r²SCAN's bands fitted to HSE06's (with spin-orbit coupling) run on β-gallium(II) sulfide [P63/mmc, #194] finished: band gap of the bands used, in HSE06 with spin-orbit coupling = 2.17 eV
r²SCAN's bands fitted to HSE06's (with spin-orbit coupling) run on PtSnSe [P213] finished: band gap of the bands used, in HSE06 with spin-orbit coupling = 0.77 eV
r²SCAN's bands fitted to HSE06's (with spin-orbit coupling) run on orthorhombic Ba1 In2 Sb4 [Pnma, #62], temperature: 600, bands: hse06, carriers: holes, doping: 19 finished: band gap of the bands used, in HSE06 with spin-orbit coupling = 0.49 eV
r²SCAN's bands fitted to HSE06's (with spin-orbit coupling) run on monoclinic Cu2 O7 Sr4 [C2/m, #12], temperature: 900, bands: hse06, carriers: electrons, doping: 19 finished: band gap of the bands used, in HSE06 with spin-orbit coupling = 2.05 eV
r²SCAN's bands fitted to HSE06's (with spin-orbit coupling) run on cubic Ca6 F1 N1 Sn2 [Fm-3m, #225] finished: band gap of the bands used, in HSE06 with spin-orbit coupling = 0.51 eV
r²SCAN's bands fitted to HSE06's (with spin-orbit coupling) run on monoclinic lead hexathiohypodiphosphate [P21/c, #14] finished: band gap of the bands used, in HSE06 with spin-orbit coupling = 2.61 eV
r²SCAN's bands fitted to HSE06's (with spin-orbit coupling) run on trigonal Al1 C1 N1 Si1 [P3m1, #156] finished: band gap of the bands used, in HSE06 with spin-orbit coupling = 4.40 eV
r²SCAN's bands fitted to HSE06's (with spin-orbit coupling) run on triclinic In1 Na3 O3 [P-1, #2] finished: band gap of the bands used, in HSE06 with spin-orbit coupling = 3.05 eV